RhPd8 in I4/mmm, (110) surface, 11.6 Å film by DFT-PBEsol => workfunction 5.21 eV
Ta4MoS3Se7 in R3m by r2SCAN+D3(BJ) => density of states N(E) averaged over approximately EF ± 0.4 eV 0.522 states/eV per atom
Mn6SiGe3 in R3m by DFT-PBEsol => computed band-gap energy 0.00 eV
Pd5Au3 in Cmmm by DFT-r2SCAN => Debye temperature (elastic) 225.9 K
Zr3Ge in I-4, point defect Nb(Zr) (13-fold site), x_Nb = 8.33% by r2SCAN+rVV10 => density of states N(E) averaged over approximately EF ± 0.4 eV 0.870 states/eV per atom
Cd8S3Se5 in P3m1, neutral S vacancy (site 3 of 3), 48-atom cell, from the pure elements by BEEF-vdW (remark: doubtful: it includes the strain energy of another functional's geometry) => formation energy E_f 2.28 eV
AuPtCa2 in P2_1/m, (110)-oriented surface, t_film = 10.2 Å by PET-MAD-S 1.6 (machine-learned potential) => specific surface energy 1.03 J m-2
PdBa6N in C2/m, neutral point defect V(Ba) (14-fold site), 32-atom simulation cell by DFT-PBEsol => density of states N(E) averaged over approximately EF ± 0.4 eV 1.026 states/eV per atom